Ti$_3$Co$_{13}$ (No. 187) by PBEsol+DMFT => maximum long-time d-shell magnetic moment in the paramagnetic phase 0.628 Bohr magnetons, largest instantaneous d-electron local moment 1.615 Bohr magnetons, mass enhancement m*/m 1.856